crystal  symmetry  case  functional  remark  result
Pca2₁ ZrO<sub>2</sub> with Lu on 12.5% and Ta on 12.5% of the cation sites  -  stress-free, Zr<sub>24</sub>Lu<sub>4</sub>Ta<sub>4</sub>O<sub>64</sub> SQS supercell, one configuration  r2SCAN+rVV10  -  mean Born charge of lutetium 3.93 e; mean Born charge of zirconium 5.38 e; mean Born charge of tantalum 6.30 e; mean Born charge of oxygen -2.66 e
aqueous cleavage of the Si-N bond of Si(OSi(OH)3)(OH)2-NHSiH3 (a cluster model of nitride with silica on it) by water (helped by H3PO4)  -  microsolvated by 3 extra waters, 1 mol/L etchant, associative route  r2SCAN-D4/SMD//B3LYP-D4  this method missed its lab check  Gibbs free energy of association of the separated reactants into the reactant complex at 25 °C 3.1 kJ mol⁻¹; Gibbs free energy change at 25 °C from the separated reactants to transition state 1 (Si-O bond-forming step) 30.7 kJ mol⁻¹; Gibbs free energy of the intermediate (adduct) relative to the separated reactants at 25 °C 11.0 kJ mol⁻¹; Gibbs free energy ΔG at 25 °C of the second transition state, in which the Si–N bond breaks and H is transferred, referenced to infinitely separated reactants 24.1 kJ mol⁻¹; Gibbs free energy of the product complex relative to the separated reactants at 25 °C -54.4 kJ mol⁻¹
the gas-phase reaction InF3(CO) → InF3 + CO  -  -  PBE0-D3(BJ)  -  In-C bond length to the leaving ligand in the reactant 2.510 Å; total Wiberg-Mayer bond order to the leaving ligand 0.36; relaxed force constant of the dissociating bond 40 N/m; atoms-in-molecules (AIM) charge on the leaving ligand in the reactant 0.09 e; electronic bond dissociation energy without fragment relaxation 54 kJ mol⁻¹
the reaction Ru(Me-amd)2(CO)2* → Ru(Me-amd)2(CO)* + CO* on Ru(0001) precovered with 12.6 Si per nm²  -  1.59 nm² cell, Me-amd: N,N'-dimethylacetamidinate  rev-vdW-DF2  this method missed its lab check on clean surfaces' barriers; the surface itself rearranges; an adsorbed state may be short-lived; the layer has a lower arrangement that the search missed; the layer rearranges into a lower form than its reference; the search may have missed a lower arrangement of the layer; DFT didn't follow the whole path  forward barrier E<sub>a</sub>,fwd, referenced to the adsorbed reactant 0.47 eV
corundum (alumina)  -  Ba<sub>Al</sub> defect  r2SCAN with HSE06 band edges + a polaron self-interaction correction  this method missed its lab check on levels  no-phonon line energy for electron trapping by the defect in charge state 0 5.61 eV; relaxation energy for electron capture in charge state 0 1.27 eV; average vibrational quantum for electron capture by a centre of charge 0 89 meV; lower bound on the HR factor for electron capture at charge 0 14.3; classical electron capture barrier for charge state 0 3.69 eV; emission bandwidth at 300 K for electron capture by a center of charge 0 0.82 eV
alpha-quartz silica  P3<sub>2</sub>21  H<sub>i</sub>-C<sub>Si</sub> complex, charge 0, spin 1/2, about C1 symmetry, nucleus: O with 1 C at 1.38 Å and 1 Si at 1.65 Å, 1.38 Å from the atom with the most spin  DFT-HSE06  this charge is never the stable one  ¹⁷O A-tensor eigenvalue of smallest magnitude 4.35 MHz; oxygen-17 hyperfine interaction tensor eigenvalue with the middle absolute value 4.98 MHz; largest-magnitude principal value of the ¹⁷O hyperfine tensor -43.5 MHz; core correction A<sub>1c</sub> to the ¹⁷O Fermi-contact hyperfine coupling 11.5 MHz
amorphous TiO<sub>2</sub> with 4.1×10¹⁴ OH/cm²  -  reaction MoO2Cl2 → MoO2Cl* + Cl*, lateral cell area: 1.46 nm²  ωB97M-V//r2SCAN+rVV10  not checked against measurements; one patch of a glass that a learned potential made  reaction energy before product desorption, relative to the separated reactants -1.03 eV
alpha-germanium  -  W<sub>i</sub> defect, chemical potentials referenced to the elemental phases  DFT-HSE06  an unsure finite-size correction; a lower state may be missing; a hybrid suits this metal reservoir poorly; not checked against measurements  formation energy with the Fermi level at midgap 5.25 eV; preferred defect charge q with the electron chemical potential at mid-gap 1 e; defect formation energy of the +1 charge state for E<sub>F</sub> at the valence band edge 4.87 eV; defect formation energy of the 0 charge state for E<sub>F</sub> at the valence band edge 5.33 eV
the reaction AlHCl* → AlH* + Cl* on Al-terminated θ-CuAl2(001)  -  -  harmonic transition-state theory on r2SCAN+rVV10//rev-vdW-DF2  the same calculation in rev-vdW-DF2 missed its lab check on barriers  log10(k<sub>f</sub>/s⁻¹) at 200 °C 6.9; log10(k<sub>f</sub>/s⁻¹) at 300 °C 7.8; log10(k<sub>f</sub>/s⁻¹) at 400 °C 8.5; lg(k<sub>rev</sub>/s⁻¹) at 300 °C, site-normalised, unit coverages 8.6
a-In–Ga–Zn–O with cation ratio In:Ga:Zn = 3:1:1  -  O atom (of those within 4 Å) whose 1s level changes most at an O vacancy (charge +2)  LAK with a full core hole on r2SCAN geometries  such values missed their lab check; a learned potential made the glass; some sites aren't minima in HSE06; some sites include a lasting rearrangement of the glass  O K-edge onset (σ = 0.25 Mb, 1 eV broadening, calibrated to expt. ZnO peak, avg. of 16 sites) 531.65 eV; O K-edge XAS leading-edge position at a cross section of 0.25 Mb, minimum over 16 absorbing sites, with 1 eV broadening and energies calibrated to the measured ZnO peak 530.84 eV; O K-edge onset (σ = 0.25 Mb, 1 eV broadening, calibrated to expt. ZnO peak, max. of 16 sites) 532.66 eV; standard deviation (1σ) of the O K-edge absorption onset over 16 sites 0.51 eV; mean O K-edge leading-edge position at 0.25 Mb for the 3 sites with 2 In and 1 Ga in the first coordination shell (1 eV broadening, calibrated to the experimental ZnO peak position) 531.48 eV; average K-edge X-ray absorption threshold of the 3 oxygen sites bound to 3 In, taken where the cross section reaches 0.25 Mb with 1 eV broadening and calibration against the measured peak of ZnO 531.16 eV
nickel interstitial in amorphous Al<sub>2</sub>O<sub>3</sub>  -  defect charge -1, E<sub>F</sub> at mid-gap, mean over cells (lowest-energy site in each)  DD-PBE0 on r2SCAN geometries  not checked against measurements; a learned potential made the glass  solution energy relative to an isolated Ni atom 1.20 eV
a-InGaZnO<sub>4</sub> (cooling rate 270 K/ps)  -  O atom (bonded to 1 In and 2 Ga; 3.47 Å from the defect) at an O vacancy holding one H (charge +1; as H on metal; the missing O was bonded to 2 In and 1 Ga; nearest metals Ga at 1.9 Å, In at 2.1 Å, In at 2.5 Å, Ga at 3.5 Å and In at 3.5 Å)  LAK on r2SCAN geometries  such values missed their lab check; a learned potential made the glass  NQCC C_Q for ¹⁷O 5.14 MHz
noncentrosymmetric orthorhombic Pca2₁ polymorph of ZrO<sub>2</sub>  -  (001) film, +2% biaxial strain, homogeneous switching via Pbcm with O crossing the cation planes  r2SCAN+rVV10  -  average anion displacement relative to the cations 0.730 Å; anion effective charge Z<sub>eff</sub> averaged over its displacement -2.09 e
the gas-phase dissociative electron attachment e⁻ + SnMe2I2 → SnMeI2⁻ + CH3  -  -  ωB97M-V//ωB97X-D3(BJ)  not checked against measurements  0 K thermochemical threshold energy -0.44 eV
SiGe (F-43m) with C on 3.7% of the Si sites (8.7×10²⁰ cm⁻³)  -  ordered alloy, periodic array of neutral dopants, at the undoped r2SCAN lattice, no spin-orbit coupling  LAK on r2SCAN geometries  not checked against measurements  doping-induced valence band edge shift (aligned at the host cores) -0.004 eV; VBM spectral weight 97 %; VBM weight on C 1.4 %
the gas-phase reaction CH2CHNCH2 → CH2CNCH2 + H  -  -  PBE0-D3(BJ)  not checked against measurements  molar enthalpy of reaction at 298 K 376.9 kJ mol⁻¹; molar reaction entropy at 298 K, 1 bar 125 J/(mol K)